{"formula": "LaYO₃(112̄0) slab", "sg": "P3m1, #156", "case": "5.7 Å film", "xc": "MACE-MPA-0+D3(BJ) (machine-learned potential)", "surface energy [J/m²]": 1.50}
{"formula": "Co₄Pd₃(100) slab", "sg": "C2/m, #12", "case": "15.6 Å film", "xc": "PET-OMat-S (machine-learned potential)", "surface energy [J/m²]": 1.91}
{"formula": "NdO(001) slab", "sg": "Fm3̄m, #225", "case": "5.0 Å film", "xc": "SevenNet-l3i5 (machine-learned potential)", "surface energy [J/m²]": 0.63}
{"formula": "TaNbSb₂(010) slab", "sg": "Imm2, #44", "case": "9.3 Å film", "xc": "PBE", "remark": "doubtful: it includes the strain energy of another functional's geometry", "surface energy [J/m²]": 1.63}
{"formula": "HgTeWO₆(100) slab", "sg": "P4̄2₁m, #113", "case": "10.6 Å film", "xc": "PBE", "surface energy [J/m²]": 0.31}
{"formula": "TaWN₂(112̄0) slab", "sg": "P3m1, #156", "case": "9.1 Å film", "xc": "SevenNet-l3i5 (machine-learned potential)", "surface energy [J/m²]": 0.88}
{"formula": "zircon ThGeO₄(110) slab", "case": "12.8 Å film", "xc": "PBEsol", "surface energy [J/m²]": 1.09}
{"formula": "TlSe-type InTlTe₂(101) slab", "case": "10.8 Å film", "xc": "PBEsol", "remark": "doubtful: the cells may differ in a second way, such as a distortion that only some of them made, so their differences needn't come from the stated change", "surface energy [J/m²]": -0.17}
{"formula": "Zr₃MoN₄(112̄0) slab", "sg": "P6̄m2, #187", "case": "7.8 Å film", "xc": "PBE", "surface energy [J/m²]": 1.75}
{"formula": "TiVO₄(100) slab", "sg": "P4̄2₁m, #113", "case": "4.6 Å film", "xc": "r²SCAN", "remark": "doubtful: it includes the strain energy of another functional's geometry", "surface energy [J/m²]": 0.92}
{"formula": "corundum-type In₂O₃(0001) slab", "case": "4.9 Å film", "xc": "PET-MAD-S 1.6 (machine-learned potential)", "surface energy [J/m²]": 1.43}
{"formula": "Ti₃Ag(0001) slab", "sg": "P6₃/mmc, #194", "case": "4.8 Å film", "xc": "LDA", "remark": "doubtful: it includes the strain energy of another functional's geometry", "surface energy [J/m²]": 1.92}
{"formula": "rock salt ZrN(110) slab", "sg": "Fm3̄m, #225", "case": "4.8 Å film", "xc": "PBEsol", "surface energy [J/m²]": 2.98}
{"formula": "alpha-Co(101̄0) slab", "case": "6.5 Å film", "experimental value": "Co (β (HCP), P63/mmc): mean surface energy 2.1 J/m²", "xc": "SevenNet-l3i5 (machine-learned potential)", "surface energy [J/m²]": 2.22}
{"formula": "ZrTi₂N₃(010) slab", "sg": "Immm, #71", "case": "8.8 Å film", "xc": "MACE-MPA-0 (machine-learned potential)", "surface energy [J/m²]": 1.27}
{"formula": "TaNbN", "sg": "P4/nmm", "case": "(100) surface, 6.3 Å film", "xc": "PBE", "surface energy [J/m²]": 2.37}
{"formula": "cubic Na₃SbSe₄(001) slab", "case": "18.5 Å film", "xc": "revPBE+D3(BJ)", "remark": "doubtful: it includes the strain energy of another functional's geometry", "surface energy [J/m²]": 0.55}
{"formula": "NbAs₂(110) slab", "sg": "I4/mmm, #139", "case": "12.0 Å film", "xc": "r²SCAN", "remark": "doubtful: it includes the strain energy of another functional's geometry", "surface energy [J/m²]": 0.71}
{"formula": "GaP(110) slab", "case": "5.8 Å film", "experimental value": "surface energy 1.5 J/m² (single crystal, (110) face, indentation bend fracture)", "xc": "SevenNet-0 (machine-learned potential)", "surface energy [J/m²]": 0.71}
{"formula": "Li₂AgSn(110) slab", "sg": "F4̄3m, #216", "case": "4.7 Å film", "xc": "r2SCAN+rVV10", "remark": "doubtful: it includes the strain energy of another functional's geometry", "surface energy [J/m²]": 0.80}
{"formula": "CoB₄(010) slab", "sg": "Pnnm, #58", "case": "5.3 Å film", "xc": "PBE", "remark": "doubtful: it includes the strain energy of another functional's geometry", "surface energy [J/m²]": 3.23}
{"formula": "Li₂Pt₃B(001) slab", "sg": "P4₃32, #212", "case": "8.4 Å film", "xc": "r2SCAN+rVV10", "remark": "doubtful: it includes the strain energy of another functional's geometry", "surface energy [J/m²]": 1.76}
{"formula": "Ti2NbCN2", "sg": "P-3m1", "case": "(10-10) surface, 5.3 Å film", "xc": "PBEsol", "remark": "doubtful: it includes the strain energy of another functional's geometry", "surface energy [J/m²]": 2.93}
{"formula": "MgZnSe₂(101̄0) slab", "sg": "P6₃mc, #186", "case": "10.8 Å film", "xc": "MACE-MPA-0 (machine-learned potential)", "surface energy [J/m²]": 0.44}
{"formula": "Cs₂FI(112̄0) slab", "sg": "R3̄m, #166", "case": "4.8 Å film", "xc": "PBE", "surface energy [J/m²]": 0.04}
{"formula": "InAlO3", "sg": "R3c", "case": "(11-20) surface, 10.3 Å film", "xc": "vdW-DF-cx", "remark": "doubtful: it includes the strain energy of another functional's geometry", "surface energy [J/m²]": 1.65}
{"formula": "Mg₂ZnO₃(100) slab", "sg": "C2/m, #12", "case": "12.8 Å film", "xc": "MACE-MPA-0 (machine-learned potential)", "surface energy [J/m²]": 0.68}
{"formula": "Ti₂CuAl(110) slab", "sg": "Pmmm, #47", "case": "9.2 Å film", "xc": "WC", "remark": "doubtful: it includes the strain energy of another functional's geometry", "surface energy [J/m²]": 1.89}
{"formula": "Cu₂SnS₃(010) slab", "sg": "Cc, #9", "case": "17.4 Å film", "xc": "PBE", "surface energy [J/m²]": 0.39}
{"formula": "SnSiO₄(010) slab", "sg": "Cmmm, #65", "case": "13.0 Å film", "xc": "rigid-ion Morse (force field)", "surface energy [J/m²]": 1.94}
{"formula": "zinc-blende NbN", "sg": "F-43m", "case": "(110) surface, 10.1 Å film", "xc": "PBE", "surface energy [J/m²]": 0.88}
{"formula": "GeAs(100) slab", "sg": "I4mm, #107", "case": "9.3 Å film", "xc": "AM05", "remark": "doubtful: it includes the strain energy of another functional's geometry", "surface energy [J/m²]": 0.62}